Relaxed structures from a DFT study of interstitial C near the interface of nitrided SiO2 on 4H-SiC(11-20)

They can include metastable forms and reference structures, such as a clean host or a free molecule. Learned potentials proposed many of the starting structures, and made any amorphous part.

A periodic cell (C69H4N12O60Si107, charge +1, net moment 1 μB), relaxed in r2SCAN:
252
Lattice="10.6618 0 0 0 10.0772 0 0.2082 1.0451 27.3764" pbc="T T T"
C 2.762 2.029 0.538
Si 9.624 5.411 0.528
Si 2.659 0.08 0.596
Si 8.023 0.382 0.707
Si 1.052 2.774 0.738
Si 6.205 7.806 0.693
C 6.311 9.677 0.705
Si 6.282 2.835 0.776
Si 4.615 5.268 0.804
Si 0.93 7.774 0.795
N 7.868 2.135 0.898
N 6.228 4.584 0.91
N 4.637 7.017 0.917
N 9.993 7.09 0.889
N 1.014 9.545 0.86
N 1.38 4.504 0.996
C 0.045 2.092 2.132
C 8.943 4.646 2.112
C 7.215 7.152 2.144
C 3.644 9.637 2.136
C 8.973 9.682 2.143
Si 0.088 0.19 2.179
Si 5.399 0.245 2.207
C 5.374 2.126 2.244
Si 3.62 2.72 2.226
Si 8.911 2.755 2.167
Si 7.165 5.266 2.219
Si 3.685 7.746 2.229
Si 8.982 7.785 2.189
C 3.682 4.624 2.29
C 1.906 7.163 2.26
Si 1.981 5.329 2.372
Si 2.74 0.201 3.722
Si 8.088 0.234 3.738
C 2.715 2.102 3.731
C 8.089 2.137 3.747
Si 0.946 2.733 3.742
Si 9.843 5.283 3.717
C 9.85 7.178 3.747
Si 6.321 7.789 3.743
C 6.307 9.679 3.733
Si 6.296 2.749 3.774
C 0.957 4.63 3.764
C 6.331 4.642 3.785
Si 4.562 5.264 3.819
C 4.545 7.162 3.785
Si 0.974 7.796 3.786
C 0.954 9.68 3.75
Si 0.077 0.231 5.298
Si 5.414 0.227 5.284
C 0.07 2.124 5.279
C 5.403 2.123 5.292
Si 3.624 2.74 5.294
Si 8.96 2.753 5.295
C 3.63 4.631 5.313
C 8.974 4.643 5.268
Si 1.854 5.268 5.325
Si 7.201 5.274 5.313
C 1.862 7.162 5.304
C 7.199 7.168 5.282
Si 3.644 7.788 5.311
Si 8.969 7.792 5.297
C 3.632 9.676 5.271
C 8.964 9.68 5.278
C 2.735 2.124 6.827
C 8.069 2.13 6.828
Si 0.961 2.747 6.833
Si 6.291 2.753 6.836
C 0.962 4.635 6.837
C 6.299 4.642 6.836
Si 9.852 5.273 6.828
C 4.524 7.165 6.842
C 9.855 7.166 6.826
Si 0.968 7.791 6.843
Si 6.301 7.792 6.827
C 0.964 9.678 6.833
C 6.295 9.679 6.817
Si 2.74 10.308 6.828
Si 8.072 10.312 6.827
Si 4.521 5.269 6.854
C 0.069 2.125 8.363
C 5.398 2.13 8.359
Si 3.623 2.751 8.38
Si 8.954 2.751 8.377
C 3.626 4.64 8.376
C 8.958 4.64 8.361
Si 1.851 5.272 8.381
Si 7.184 5.275 8.377
C 1.857 7.166 8.365
C 7.189 7.168 8.355
Si 3.633 7.793 8.383
Si 8.963 7.791 8.368
C 3.627 9.681 8.365
C 8.96 9.68 8.361
Si 0.074 10.309 8.383
Si 5.404 10.313 8.36
C 2.727 2.128 9.918
C 8.059 2.13 9.912
Si 0.948 2.747 9.914
Si 6.282 2.757 9.902
C 0.954 4.636 9.905
C 6.29 4.646 9.906
Si 4.516 5.275 9.915
Si 9.84 5.269 9.911
C 4.526 7.172 9.915
C 9.855 7.164 9.895
Si 0.971 7.789 9.905
Si 6.302 7.795 9.898
C 0.962 9.678 9.927
C 6.293 9.682 9.884
Si 2.738 10.31 9.919
Si 8.07 10.313 9.907
C 5.395 2.143 11.427
C 10.717 2.123 11.445
C 3.633 4.652 11.445
Si 1.848 5.262 11.442
Si 7.165 5.281 11.45
C 1.864 7.169 11.423
C 7.191 7.177 11.423
Si 8.978 7.794 11.435
C 8.952 9.686 11.444
Si 5.411 10.318 11.419
Si 8.933 2.741 11.471
Si 3.606 2.76 11.467
C 8.938 4.635 11.45
Si 3.644 7.794 11.464
C 3.624 9.691 11.461
Si 10.729 10.303 11.482
C 2.677 2.141 13.043
C 8.03 2.122 13.044
Si 0.902 2.718 13.018
Si 6.262 2.767 12.989
C 0.942 4.621 12.983
C 6.278 4.657 13.023
Si 4.494 5.286 13.01
Si 9.855 5.279 12.967
C 4.564 7.169 13.029
C 9.9 7.166 12.963
Si 1.006 7.784 12.982
Si 6.33 7.793 12.986
C 6.302 9.688 12.953
Si 2.713 10.333 13.011
Si 8.078 10.295 13.015
C 0.96 9.672 13.077
N 2.023 7.102 14.245
N 10.584 2 14.326
N 5.231 2.138 14.261
N 3.503 4.622 14.319
N 7.334 7.134 14.282
N 9.016 9.575 14.346
Si 1.894 5.367 14.419
Si 8.946 7.814 14.444
Si 5.349 10.452 14.37
Si 9.001 2.761 14.545
Si 3.65 2.87 14.478
Si 7.25 5.375 14.476
Si 3.596 7.82 14.497
C 3.654 9.684 14.485
C 9.007 4.664 14.551
Si 10.604 10.325 14.56
H 3.148 10.045 15.392
O 6.341 10.096 15.578
O 0.93 5.148 15.734
H 8.42 2.263 15.81
O 6.458 4.924 15.812
O 9.656 7.108 15.752
Si 9.991 5.497 15.92
O 4.172 7.329 15.934
O 3.14 2.518 16.001
O 0.441 9.882 16.069
O 4.144 4.679 17.13
Si 5.729 5.042 17.233
Si 6.396 10.018 17.159
Si 3.319 3.32 17.419
O 9.551 5.049 17.41
Si 4.641 7.591 17.458
O 7.805 9.381 17.55
O 5.162 9.107 17.656
Si 0.527 9.956 17.7
O 6.39 1.418 17.759
O 5.84 6.553 17.777
O 0.392 1.428 18.109
O 1.881 3.574 18.086
O 1.946 9.398 18.23
O 6.393 3.992 18.258
O 4.198 2.502 18.519
O 3.438 7.326 18.507
O 10.084 9.134 18.572
Si 5.808 2.559 18.712
Si 0.923 2.647 19.004
Si 9.855 4.995 18.992
Si 8.527 9.284 18.982
Si 2.709 8.501 19.342
O 10.289 3.505 19.441
O 0.411 6.005 19.37
O 7.864 8.005 19.707
O 8.576 5.461 19.88
O 3.872 9.373 20.043
O 8.253 10.563 19.952
O 6.285 2.307 20.22
O 1.776 2.145 20.281
O 1.73 7.915 20.501
Si 8.368 6.852 20.698
Si 0.603 6.797 20.772
Si 7.181 1.179 20.954
O 9.816 7.383 21.236
Si 4.513 9.818 21.447
O 6.112 10.121 21.445
Si 2.331 1.842 21.747
O 3.758 1.11 21.833
O 7.321 6.637 21.904
O 0.972 5.776 21.99
O 8.02 1.946 22.121
O 1.195 0.943 22.49
O 4.158 8.635 22.495
O 2.582 3.183 22.632
O 9.598 4.153 22.644
O 6.895 4.206 22.817
Si 8.237 3.296 22.998
Si 6.675 5.786 23.123
Si 10.761 5.161 23.209
O 5.151 6.317 23.399
Si 4.79 7.876 23.76
O 6.197 8.591 24.041
O 10.096 6.304 24.127
Si 0.955 10.849 24.075
Si 2.266 3.385 24.199
O 1.132 4.518 24.276
O 10.044 10.8 24.365
O 7.486 6.01 24.507
O 8.47 2.848 24.553
O 1.741 9.555 24.608
O 1.618 2.046 24.844
O 8.715 8.313 24.823
Si 8.834 6.717 25.01
O 7.448 10.593 24.98
Si 8.801 1.382 25.143
O 3.561 3.754 25.091
O 3.851 8.118 25.071
Si 7.288 9.004 25.117
Si 2.763 9.096 25.763
H 0.981 5.804 26.327
Si 4.06 3.958 26.606
O 8.934 6.317 26.578
O 6.873 8.442 26.575
O 3.375 10.386 26.612
O 9.134 1.32 26.728
O 5.613 3.458 26.818
O 1.871 8.257 26.833
O 4.098 5.578 26.901
H 5.978 11.071 27.193
C 0.69 5.413 27.307

A periodic cell (C69H4N12O60Si107, charge +2), relaxed in r2SCAN:
252
Lattice="10.6618 0 0 0 10.0772 0 0.2082 1.0451 27.3764" pbc="T T T"
C 0.349 4.63 0.025
C 2.876 1.927 0.477
Si 9.528 5.637 0.505
Si 2.708 10.076 0.582
Si 8.033 0.394 0.697
Si 6.203 7.816 0.679
C 6.318 9.69 0.701
Si 6.313 2.849 0.756
Si 4.619 5.263 0.782
Si 0.905 7.804 0.769
N 7.898 2.157 0.881
Si 1.317 2.603 0.936
N 1.28 4.357 0.882
N 6.228 4.591 0.907
N 4.638 7.006 0.905
N 9.923 7.258 0.878
N 1.037 9.557 0.857
C 0.081 2.075 2.116
Si 8.927 2.795 2.141
C 8.953 4.695 2.077
C 7.205 7.173 2.142
C 3.656 9.607 2.139
Si 0.102 0.168 2.188
Si 5.412 0.232 2.208
C 5.409 2.122 2.23
Si 7.157 5.285 2.217
C 1.873 7.122 2.213
Si 3.677 7.713 2.219
Si 8.953 7.852 2.224
C 8.972 9.728 2.157
Si 3.692 2.735 2.282
C 3.652 4.619 2.258
Si 1.933 5.279 2.328
Si 2.752 0.182 3.725
Si 8.094 0.262 3.747
C 2.732 2.094 3.73
C 8.115 2.166 3.73
C 0.949 4.622 3.745
Si 9.835 5.299 3.712
C 9.843 7.191 3.744
Si 6.313 7.796 3.746
C 0.966 9.668 3.746
C 6.315 9.688 3.734
Si 0.971 2.739 3.786
Si 6.318 2.763 3.776
C 6.325 4.651 3.774
Si 4.551 5.267 3.811
C 4.535 7.157 3.777
Si 0.971 7.779 3.777
Si 0.082 0.222 5.304
Si 5.422 0.23 5.289
C 0.075 2.118 5.277
C 5.418 2.127 5.284
Si 3.642 2.742 5.311
Si 8.966 2.767 5.298
C 3.631 4.629 5.302
C 8.974 4.653 5.259
Si 1.856 5.268 5.32
Si 7.198 5.283 5.314
C 1.861 7.159 5.291
C 7.195 7.174 5.276
Si 3.643 7.786 5.313
Si 8.966 7.8 5.305
C 3.64 9.674 5.269
C 8.967 9.69 5.275
C 2.743 2.124 6.825
C 8.077 2.137 6.821
Si 0.97 2.75 6.843
Si 6.3 2.758 6.841
C 0.964 4.636 6.827
C 6.301 4.646 6.831
Si 9.854 5.28 6.83
C 4.525 7.167 6.837
C 9.856 7.172 6.823
Si 0.97 7.791 6.843
Si 6.301 7.796 6.832
C 0.971 9.678 6.83
C 6.301 9.684 6.816
Si 2.746 10.307 6.834
Si 8.077 10.318 6.834
Si 4.524 5.273 6.855
C 0.074 2.127 8.359
C 5.405 2.134 8.355
Si 3.63 2.755 8.387
Si 8.96 2.756 8.381
C 3.629 4.643 8.37
C 8.962 4.644 8.356
Si 1.854 5.274 8.382
Si 7.187 5.28 8.38
C 1.86 7.167 8.359
C 7.191 7.172 8.352
Si 3.635 7.795 8.386
Si 8.966 7.795 8.373
C 3.632 9.683 8.363
C 8.965 9.684 8.359
Si 0.079 10.311 8.388
Si 5.409 10.316 8.366
C 2.733 2.131 9.916
C 8.064 2.134 9.909
Si 0.954 2.751 9.919
Si 6.288 2.762 9.905
C 0.958 4.639 9.901
C 6.294 4.649 9.903
Si 4.52 5.279 9.918
Si 9.844 5.273 9.915
C 4.529 7.175 9.913
C 9.858 7.168 9.893
Si 0.974 7.792 9.908
Si 6.305 7.799 9.902
C 0.967 9.681 9.924
C 6.298 9.686 9.883
Si 2.742 10.313 9.924
Si 8.075 10.317 9.912
C 5.4 2.146 11.425
C 10.722 2.127 11.442
C 8.942 4.639 11.449
C 3.637 4.655 11.442
Si 1.852 5.266 11.444
C 1.867 7.172 11.42
C 7.195 7.181 11.422
Si 8.981 7.798 11.439
C 8.957 9.69 11.442
Si 5.415 10.322 11.423
Si 8.938 2.745 11.474
Si 3.612 2.764 11.472
Si 7.17 5.285 11.453
Si 3.648 7.797 11.468
C 3.629 9.694 11.459
Si 10.734 10.307 11.485
C 2.682 2.145 13.042
C 8.036 2.127 13.043
Si 0.907 2.722 13.02
Si 6.268 2.772 12.991
C 0.947 4.624 12.981
C 6.283 4.661 13.022
Si 4.5 5.291 13.013
Si 9.86 5.283 12.972
C 4.568 7.173 13.03
C 9.903 7.17 12.962
Si 1.009 7.788 12.983
Si 6.333 7.798 12.989
C 6.306 9.692 12.953
Si 2.717 10.337 13.014
Si 8.081 10.299 13.018
C 0.964 9.676 13.074
N 2.028 7.105 14.241
N 10.588 2.003 14.323
N 5.236 2.142 14.258
N 3.507 4.626 14.316
N 7.338 7.137 14.281
N 9.02 9.579 14.344
Si 1.899 5.371 14.42
Si 8.949 7.818 14.447
Si 5.353 10.456 14.374
Si 9.007 2.765 14.549
Si 3.656 2.874 14.482
Si 7.254 5.378 14.481
Si 3.598 7.825 14.503
C 3.657 9.689 14.485
C 9.013 4.668 14.556
Si 10.608 10.327 14.56
H 3.151 10.05 15.392
O 6.345 10.099 15.579
O 0.936 5.152 15.733
H 8.423 2.262 15.81
O 6.461 4.925 15.812
O 9.663 7.113 15.751
Si 9.999 5.504 15.927
O 4.169 7.334 15.94
O 3.147 2.521 16.002
O 0.447 9.874 16.062
O 4.147 4.684 17.128
Si 5.733 5.046 17.235
Si 6.397 10.023 17.162
Si 3.324 3.326 17.421
O 9.569 5.066 17.422
Si 4.644 7.596 17.464
O 7.807 9.385 17.551
O 5.163 9.113 17.658
Si 0.53 9.95 17.693
O 6.392 1.423 17.761
O 5.846 6.559 17.774
O 0.396 1.425 18.09
O 1.881 3.578 18.079
O 1.945 9.388 18.226
O 6.397 3.998 18.262
O 4.201 2.51 18.523
O 3.45 7.328 18.522
O 10.087 9.135 18.571
Si 5.811 2.564 18.714
Si 0.923 2.643 18.987
Si 9.865 4.99 19.005
Si 8.53 9.286 18.98
Si 2.708 8.502 19.346
O 10.286 3.491 19.436
O 0.428 5.98 19.414
O 7.875 8.002 19.705
O 8.584 5.455 19.89
O 3.861 9.397 20.042
O 8.251 10.559 19.958
O 6.288 2.31 20.224
O 1.778 2.137 20.263
O 1.735 7.917 20.513
Si 8.376 6.851 20.695
Si 0.614 6.796 20.8
Si 7.181 1.18 20.956
O 9.819 7.374 21.257
Si 4.504 9.831 21.446
O 6.105 10.13 21.459
Si 2.322 1.845 21.73
O 3.749 1.119 21.853
O 7.321 6.645 21.9
O 8.029 1.945 22.125
O 0.987 5.807 22.051
O 1.179 0.953 22.476
O 4.131 8.638 22.483
O 2.55 3.196 22.616
O 9.61 4.164 22.663
O 6.9 4.203 22.804
Si 8.245 3.3 22.989
Si 6.665 5.781 23.096
Si 10.768 5.168 23.246
O 5.138 6.307 23.37
Si 4.756 7.857 23.733
O 6.135 8.608 24.056
Si 0.948 10.847 24.055
Si 2.265 3.372 24.185
O 10.091 6.281 24.2
O 1.132 4.506 24.328
O 10.04 10.8 24.367
O 7.455 6.009 24.496
O 8.474 2.86 24.555
O 1.725 9.543 24.581
O 1.633 2.028 24.84
O 8.673 8.33 24.761
Si 8.789 6.741 24.989
O 3.798 8.044 25.048
O 7.431 10.612 24.978
Si 8.795 1.388 25.131
O 3.585 3.722 25.065
Si 7.257 9.024 25.091
Si 2.729 9.043 25.725
Si 4.13 3.948 26.549
H 0.394 4.954 26.576
O 8.841 6.414 26.585
O 6.871 8.463 26.564
O 3.383 10.302 26.602
O 9.135 1.323 26.721
O 5.676 3.468 26.783
O 1.801 8.242 26.805
O 4.106 5.551 26.888
H 5.99 11.088 27.186

A periodic cell (C69H4N12O60Si107, charge +2), relaxed in HSE06:
252
Lattice="10.6618 0 0 0 10.0772 0 0.2082 1.0451 27.3764" pbc="T T T"
C 0.343 4.61 0.063
C 2.88 1.929 0.509
Si 9.526 5.639 0.522
Si 2.709 10.075 0.606
Si 8.032 0.397 0.717
Si 6.207 7.815 0.701
C 6.32 9.689 0.721
Si 6.311 2.847 0.781
Si 4.625 5.26 0.809
Si 0.91 7.807 0.786
N 7.894 2.156 0.905
N 1.277 4.353 0.907
N 6.23 4.587 0.93
N 4.647 7.002 0.929
N 9.93 7.254 0.898
N 1.04 9.559 0.881
Si 1.328 2.601 0.981
C 0.077 2.072 2.137
C 8.952 4.694 2.091
Si 0.103 0.166 2.209
Si 5.415 0.23 2.227
Si 8.924 2.793 2.161
Si 7.159 5.282 2.237
C 1.88 7.121 2.226
C 7.211 7.169 2.158
Si 3.683 7.71 2.236
Si 8.958 7.849 2.24
C 3.66 9.603 2.157
C 8.974 9.726 2.171
C 5.411 2.118 2.25
Si 3.696 2.73 2.297
C 3.655 4.616 2.278
Si 1.938 5.279 2.349
Si 2.754 0.179 3.737
C 2.731 2.091 3.741
C 8.116 2.163 3.745
Si 9.836 5.297 3.722
C 6.318 9.685 3.747
Si 8.095 0.259 3.758
Si 0.969 2.736 3.8
Si 6.32 2.759 3.79
C 0.95 4.619 3.757
C 6.326 4.647 3.789
Si 4.554 5.263 3.825
C 4.54 7.153 3.791
C 9.849 7.189 3.756
Si 0.975 7.777 3.787
Si 6.318 7.793 3.758
C 0.969 9.665 3.761
Si 0.084 0.219 5.314
Si 5.423 0.227 5.298
C 0.074 2.114 5.287
C 5.417 2.123 5.293
Si 3.642 2.738 5.318
Si 8.967 2.764 5.308
C 3.631 4.625 5.311
C 8.976 4.65 5.266
Si 1.859 5.265 5.329
Si 7.202 5.28 5.324
C 1.866 7.155 5.298
C 7.2 7.17 5.284
Si 3.646 7.783 5.322
Si 8.97 7.797 5.312
C 3.643 9.671 5.277
C 8.97 9.686 5.283
C 2.742 2.12 6.829
C 8.076 2.133 6.826
Si 0.971 2.747 6.847
Si 6.3 2.755 6.845
C 0.965 4.633 6.831
C 6.303 4.643 6.835
Si 9.857 5.277 6.833
C 4.53 7.163 6.841
C 9.861 7.169 6.826
Si 0.973 7.787 6.846
Si 6.305 7.792 6.835
C 0.973 9.675 6.835
C 6.303 9.68 6.82
Si 2.747 10.303 6.838
Si 8.078 10.315 6.837
Si 4.527 5.269 6.859
C 0.074 2.123 8.359
C 5.404 2.129 8.355
Si 3.631 2.751 8.387
Si 8.961 2.753 8.381
C 3.63 4.639 8.37
C 8.964 4.641 8.355
Si 1.857 5.271 8.381
Si 7.19 5.277 8.38
C 1.865 7.163 8.357
C 7.196 7.168 8.35
Si 3.639 7.791 8.386
Si 8.969 7.792 8.372
C 3.634 9.68 8.363
C 8.967 9.681 8.359
Si 0.08 10.308 8.389
Si 5.41 10.313 8.366
C 2.732 2.127 9.912
C 8.063 2.13 9.904
Si 0.955 2.747 9.914
Si 6.289 2.758 9.9
C 0.959 4.635 9.895
C 6.296 4.646 9.898
Si 4.523 5.276 9.912
Si 9.847 5.269 9.909
C 4.534 7.171 9.908
C 9.863 7.164 9.886
Si 0.977 7.788 9.901
Si 6.308 7.796 9.895
C 0.969 9.677 9.921
C 6.301 9.682 9.879
Si 2.744 10.309 9.92
Si 8.076 10.314 9.907
C 5.4 2.142 11.415
C 10.721 2.122 11.432
C 8.943 4.635 11.439
C 3.639 4.651 11.432
Si 1.855 5.262 11.434
Si 7.172 5.282 11.445
C 1.873 7.168 11.408
C 7.2 7.177 11.411
Si 8.985 7.795 11.427
C 8.959 9.686 11.433
Si 5.417 10.319 11.416
Si 8.938 2.741 11.465
Si 3.612 2.76 11.464
Si 3.652 7.793 11.461
C 3.632 9.69 11.451
Si 10.735 10.303 11.479
C 9.91 7.166 12.943
C 6.311 9.689 12.943
C 2.681 2.141 13.029
C 8.035 2.124 13.03
Si 0.906 2.716 13.005
Si 6.267 2.768 12.976
C 0.947 4.619 12.965
C 6.285 4.657 13.01
Si 4.501 5.287 12.999
Si 9.862 5.28 12.956
C 4.574 7.169 13.019
Si 1.015 7.785 12.966
Si 6.339 7.794 12.974
Si 2.719 10.335 12.999
Si 8.086 10.296 13.005
C 0.966 9.673 13.064
N 5.232 2.138 14.237
N 2.034 7.101 14.217
N 10.586 1.999 14.302
N 3.505 4.622 14.296
N 7.348 7.133 14.257
N 9.025 9.574 14.326
Si 1.901 5.37 14.397
Si 8.955 7.814 14.422
Si 5.353 10.455 14.358
Si 9.01 2.765 14.528
Si 3.656 2.873 14.465
C 9.017 4.668 14.538
Si 7.26 5.379 14.463
Si 3.6 7.824 14.485
C 3.659 9.687 14.468
Si 10.608 10.327 14.549
H 3.154 10.048 15.373
O 6.336 10.109 15.574
O 0.937 5.158 15.707
O 9.667 7.114 15.724
H 8.43 2.265 15.792
O 6.468 4.94 15.796
Si 10.005 5.509 15.904
O 4.154 7.341 15.929
O 3.154 2.529 15.988
O 0.44 9.893 16.059
O 4.153 4.688 17.105
Si 5.733 5.056 17.214
Si 6.378 10.029 17.156
Si 3.328 3.335 17.404
O 9.581 5.088 17.402
Si 4.632 7.6 17.45
O 5.142 9.119 17.64
O 7.778 9.388 17.562
Si 0.527 9.958 17.69
O 6.379 1.428 17.754
O 5.836 6.567 17.755
O 0.431 1.429 18.099
O 1.891 3.585 18.07
O 6.398 4.006 18.237
O 1.924 9.364 18.227
O 4.203 2.526 18.509
O 3.447 7.327 18.515
O 10.065 9.167 18.558
Si 5.811 2.579 18.699
Si 0.931 2.661 18.985
Si 9.867 5.002 18.984
Si 8.515 9.305 18.982
Si 2.701 8.491 19.344
O 10.28 3.5 19.401
O 0.432 5.976 19.414
O 7.88 8.02 19.718
O 8.586 5.473 19.863
O 3.848 9.387 20.044
O 8.236 10.575 19.96
O 6.288 2.333 20.207
O 1.764 2.19 20.286
O 1.737 7.9 20.515
Si 8.379 6.855 20.688
Si 0.614 6.785 20.801
Si 7.167 1.203 20.95
O 9.822 7.365 21.253
Si 4.491 9.842 21.439
O 6.085 10.159 21.446
Si 2.313 1.87 21.743
O 3.727 1.125 21.837
O 7.326 6.637 21.89
O 8.009 1.965 22.123
O 0.978 5.797 22.052
O 1.17 0.984 22.493
O 4.139 8.659 22.491
O 2.569 3.205 22.643
O 9.598 4.17 22.685
O 6.891 4.217 22.826
Si 8.231 3.308 23.001
Si 6.667 5.798 23.099
Si 10.759 5.174 23.254
O 5.145 6.333 23.374
Si 4.755 7.879 23.742
O 6.131 8.625 24.081
Si 0.942 10.869 24.07
Si 2.263 3.386 24.205
O 10.092 6.297 24.199
O 1.124 4.515 24.334
O 10.037 10.816 24.387
O 7.462 6.031 24.495
O 8.458 2.857 24.561
O 1.721 9.569 24.597
O 8.672 8.342 24.78
O 1.623 2.047 24.856
Si 8.795 6.754 24.995
O 3.787 8.066 25.048
O 7.429 10.615 25.006
Si 8.788 1.395 25.148
O 3.57 3.736 25.1
Si 7.255 9.03 25.115
Si 2.722 9.059 25.736
Si 4.127 3.952 26.579
H 0.373 4.92 26.631
O 8.861 6.42 26.588
O 6.875 8.468 26.586
O 3.376 10.31 26.623
O 9.127 1.34 26.736
O 5.67 3.47 26.81
O 1.796 8.258 26.815
O 4.107 5.552 26.919
H 5.993 11.086 27.207
